Simulation summary

* CF4 adsorbed on bare CoSi2(111), ending in a Si-Co-Si trilayer, coverage 0.91 per nm², intact: r²SCAN+rVV10 shortest nonbonded distance from F of the adsorbed species to Si of the substrate surface 3.67 Å, largest C-F bond length change upon adsorption -0.001 Å
* XeF2 on mono-F-terminated Si(100)-(2×1), both dimer atoms carrying one F each, coverage 0.85 per nm², intact: r²SCAN+rVV10 (remark: at best metastable, as a reacted form is lower in r2SCAN+rVV10) shortest nonbonded distance from F of the adsorbed species to Si of the substrate surface 2.94 Å, largest Xe-F bond length change upon adsorption 0.065 Å